Simulation summary

At the r²SCAN on r²SCAN+rVV10 geometries level, a surface O atom (bonded to 2 Al; 4.8 Å below the adsorbate-free surface's top heavy atom) beside reacted Mo(NMe2)4 (turned into C8H25MoN4 (with H from the slab, on O)) on amorphous Al2O3 with 7.2 OH per nm² (coverage 0.90 per nm²) (remark: one small patch, and a learned potential made the glass; the surface is metastable, as it has a lower form; other products may be lower) shows a Bader atomic charge q(O) in the electronic ground state of -1.64 e and a Bader charge on core-ionised O, counting the hole's positive charge of -0.91 e.
At the r²SCAN on r²SCAN+rVV10 geometries level, an O atom (in a molecule with no bond to the surface; bonded to C and Si; one of 4 alike) of intact adsorbed Si(OEt)4 on a-SiO2 (4.1 Si-CH3/nm²) (surface coverage 0.69 nm⁻²) (remark: one small patch, and a learned potential made the glass) shows a Bader atomic charge q(O) in the electronic ground state of -1.40 e, a Bader charge on core-ionised O, counting the hole's positive charge of -0.79 e, a change in adsorbate Bader electron population from the ground state to the core-hole state (overestimates electron transfer) of 0.04 and a max–min spread in initial-state O 1s chemical shifts among like atoms of 0.10 eV.